DFT results

We ran r²SCAN+rVV10 on SiS glass (remark: a learned potential made the glass) and found that its mean Born effective charge of sulfur is -1.44 e and its mean Born effective charge of silicon is 1.44 e. When germanium-arsenic-tellurium-selenium glass (21 at.% Ge, 28 at.% As, 29 at.% Te and 22 at.% Se) is calculated with r²SCAN+rVV10 (remark: a learned potential made the glass), the mean Born effective charge of arsenic is 0.66 e, the mean Born effective charge of germanium is 2.11 e, the mean Born effective charge of selenium is -1.57 e and the mean Born effective charge of tellurium is -0.88 e. We ran r²SCAN+rVV10 on Ti-Ba-O glass (cation ratio Ti:Ba = 51:49) (remark: a learned potential made the glass) and found that its mean Born effective charge of barium is 2.79 e, its mean Born effective charge of oxygen is -2.25 e and its mean Born effective charge of titanium is 4.00 e. We ran r²SCAN+rVV10 on Zr32.1Y4.4O48.9N14.6 glass (remark: a learned potential made the glass) and found that its mean Born effective charge of nitrogen is -3.28 e, its mean Born effective charge of oxygen is -2.68 e, its mean Born effective charge of yttrium is 4.04 e and its mean Born effective charge of zirconium is 5.02 e. When Al31.8La6.7Ba6.3O37.5N17.7 glass is calculated with r²SCAN+rVV10 (remark: a learned potential made the glass), the mean Born effective charge of aluminum is 2.51 e, the mean Born effective charge of barium is 2.69 e, the mean Born effective charge of lanthanum is 3.93 e, the mean Born effective charge of nitrogen is -2.41 e and the mean Born effective charge of oxygen is -2.14 e. We ran r²SCAN+rVV10 on IGZO glass (In:Zn:Ga = 42:35:23) (remark: a learned potential made the glass) and found that its mean Born effective charge of gallium is 2.95 e, its mean Born effective charge of indium is 3.24 e, its mean Born effective charge of oxygen is -2.10 e and its mean Born effective charge of zinc is 2.14 e. When germanium-tellurium-selenium glass (5 at.% Ge, 32 at.% Te and 63 at.% Se) is calculated with r²SCAN+rVV10 (remark: a learned potential made the glass), the mean Born effective charge of germanium is 2.63 e, the mean Born effective charge of selenium is -0.74 e and the mean Born effective charge of tellurium is 1.09 e. We ran r²SCAN+rVV10 on amorphous Hf59Al41 oxynitride with 49% N (remark: a learned potential made the glass) and found that its mean Born effective charge of aluminum is 2.90 e, its mean Born effective charge of hafnium is 4.66 e, its mean Born effective charge of nitrogen is -3.02 e and its mean Born effective charge of oxygen is -2.47 e. When IGZO glass (In:Ga:Zn = 72:18:10) is calculated with r²SCAN+rVV10 (remark: a learned potential made the glass), the mean Born effective charge of gallium is 2.93 e, the mean Born effective charge of indium is 3.24 e, the mean Born effective charge of oxygen is -2.12 e and the mean Born effective charge of zinc is 2.17 e. We ran r²SCAN+rVV10 on antimony-selenium glass (43 at.% Sb and 57 at.% Se) (remark: a learned potential made the glass) and found that its mean Born effective charge of antimony is 3.22 e and its mean Born effective charge of selenium is -2.44 e. When Si0.536C0.214N0.25:H glass (16 at.% H, ρ = 2.093 g/cm³) is calculated with r²SCAN+rVV10 (remark: a learned potential made the glass), the mean Born effective charge of carbon is -2.33 e, the mean Born effective charge of hydrogen is -0.40 e, the mean Born effective charge of nitrogen is -2.60 e and the mean Born effective charge of silicon is 2.32 e. When Si26.8B12O40.4N20.8 glass is calculated with r²SCAN+rVV10 (remark: a learned potential made the glass; the cells have voids), the mean Born effective charge of boron is 2.04 e, the mean Born effective charge of nitrogen is -2.00 e, the mean Born effective charge of oxygen is -1.71 e and the mean Born effective charge of silicon is 3.22 e. When Si30.4B6.7O47.2N15.7 glass is calculated with r²SCAN+rVV10 (remark: a learned potential made the glass; the cells have voids), the mean Born effective charge of boron is 2.09 e, the mean Born effective charge of nitrogen is -2.01 e, the mean Born effective charge of oxygen is -1.69 e and the mean Born effective charge of silicon is 3.20 e. When Al26.9La17.9O30.9N24.3 glass is calculated with r²SCAN+rVV10 (remark: a learned potential made the glass), the mean Born effective charge of aluminum is 2.50 e, the mean Born effective charge of lanthanum is 3.99 e, the mean Born effective charge of nitrogen is -2.70 e and the mean Born effective charge of oxygen is -2.39 e. When amorphous As8Se87S5 is calculated with r²SCAN+rVV10 (remark: a learned potential made the glass), the mean Born effective charge of arsenic is 1.50 e, the mean Born effective charge of sulfur is -0.43 e and the mean Born effective charge of selenium is -0.11 e. We ran r²SCAN+rVV10 on germanium-selenium-sulfur glass (28 at.% Ge, 62 at.% Se and 10 at.% S) (remark: a learned potential made the glass) and found that its mean Born effective charge of germanium is 2.38 e, its mean Born effective charge of sulfur is -1.42 e and its mean Born effective charge of selenium is -0.84 e. When Pb-Bi-W-O glass (cation ratio Pb:Bi:W = 46:39:15) is calculated with r²SCAN+rVV10 (remark: a learned potential made the glass), the mean Born effective charge of bismuth is 3.88 e, the mean Born effective charge of oxygen is -2.45 e, the mean Born effective charge of lead is 2.93 e and the mean Born effective charge of tungsten is 5.41 e. When Si30.6La6.3B2.4O34N26.7 glass is calculated with r²SCAN+rVV10 (remark: a learned potential made the glass), the mean Born effective charge of boron is 2.08 e, the mean Born effective charge of lanthanum is 3.91 e, the mean Born effective charge of nitrogen is -2.30 e, the mean Born effective charge of oxygen is -1.96 e and the mean Born effective charge of silicon is 3.24 e. When amorphous Hf58Si29Ti13 oxide is calculated with r²SCAN+rVV10 (remark: a learned potential made the glass), the mean Born effective charge of hafnium is 4.88 e, the mean Born effective charge of oxygen is -2.24 e, the mean Born effective charge of silicon is 3.65 e and the mean Born effective charge of titanium is 4.53 e. We ran r²SCAN+rVV10 on (Ti0.8Zr0.2)O2 glass (remark: a learned potential made the glass) and found that its mean Born effective charge of oxygen is -2.63 e, its mean Born effective charge of titanium is 5.18 e and its mean Born effective charge of zirconium is 5.61 e. We ran r²SCAN+rVV10 on Hf-Al-Nb-Zr-O glass (cation ratio Hf:Al:Nb:Zr = 53:19:17:11) (remark: a learned potential made the glass) and found that its mean Born effective charge of aluminum is 3.09 e, its mean Born effective charge of hafnium is 5.03 e, its mean Born effective charge of niobium is 5.59 e, its mean Born effective charge of oxygen is -2.39 e and its mean Born effective charge of zirconium is 5.12 e. When amorphous As13Se48Te39 is calculated with r²SCAN+rVV10 (remark: a learned potential made the glass), the mean Born effective charge of arsenic is 1.71 e, the mean Born effective charge of selenium is -1.09 e and the mean Born effective charge of tellurium is 0.76 e. When IGZO glass (Ga:In:Zn = 54:26:20) is calculated with r²SCAN+rVV10 (remark: a learned potential made the glass), the mean Born effective charge of gallium is 2.93 e, the mean Born effective charge of indium is 3.22 e, the mean Born effective charge of oxygen is -2.03 e and the mean Born effective charge of zinc is 2.12 e. When Hf-Sc-Al-O glass (cation ratio Hf:Sc:Al = 58:23:19) is calculated with r²SCAN+rVV10 (remark: a learned potential made the glass), the mean Born effective charge of aluminum is 2.98 e, the mean Born effective charge of hafnium is 4.87 e, the mean Born effective charge of oxygen is -2.38 e and the mean Born effective charge of scandium is 3.75 e.